Calculated properties

| Compound | Functional | Remark | Result |
|---|---|---|---|
| AlAs/Al0.875Ga0.125P on AlAs0.3125P0.6875(001) | HSE06+SOC | - | electron barrier from the first layer into the second -0.171 eV; hole barrier from the first layer into the second 0.512 eV; calculated first layer's gap 1.774 eV; calculated second layer's gap 2.115 eV |
| LaAl$_{0.5}$Sc$_{0.5}$O$_3$/KNb$_{0.75}$Sb$_{0.25}$O$_3$ interface on a (001) LaAl$_{0.5}$Sc$_{0.5}$O$_3$ substrate | a dielectric-dependent hybrid+SOC | this method failed a lab check: barrier for electrons | electron barrier from the first layer into the second -3.351 eV |
| PbHfO$_3$/Sr$_{0.5}$Ca$_{0.5}$Zr$_{0.5}$Ti$_{0.5}$O$_3$ interface on a (001) SrZr$_{0.75}$Ti$_{0.25}$O$_3$ substrate | a dielectric-dependent hybrid+SOC | this method failed a lab check: barrier for electrons | electron barrier from the first layer into the second 0.050 eV |
| MgSeTe (18.75% Te)/ZnTe interface on a (001) CdS$_{0.0625}$Se$_{0.9375}$ substrate | HSE06+SOC | - | electron barrier from the first layer into the second 0.255 eV; hole barrier from the first layer into the second -1.259 eV; calculated first layer's gap 2.974 eV; calculated second layer's gap 1.971 eV |
| In0.375Al0.625As/AlAs0.5625Sb0.4375 on InP(001) | HSE06+SOC | - | electron barrier from the first layer into the second 0.165 eV; hole barrier from the first layer into the second -0.223 eV; calculated first layer's gap 1.611 eV; calculated second layer's gap 1.553 eV |
| β-AlGaO$_3$/β-AlIn$_{0.5}$Ga$_{0.5}$O$_3$ interface on a ($\bar{2}$01) β-Al$_{1.25}$In$_{0.25}$Ga$_{0.5}$O$_3$ substrate | a dielectric-dependent hybrid+SOC | - | electron barrier from the first layer into the second -0.609 eV; calculated first layer's gap 6.209 eV; calculated second layer's gap 5.104 eV |
| KNbO$_3$/K$_{0.5}$Na$_{0.5}$NbO$_3$ interface on a (001) Sr$_{0.5}$Pb$_{0.5}$TiO$_3$ substrate | a dielectric-dependent hybrid+SOC | this method failed a lab check: barrier for electrons | electron barrier from the first layer into the second 0.107 eV |
| KNbO$_3$/YScO$_3$ interface on a (001) SrTiO$_3$ substrate | a dielectric-dependent hybrid+SOC | this method failed a lab check: barrier for electrons | electron barrier from the first layer into the second 3.781 eV |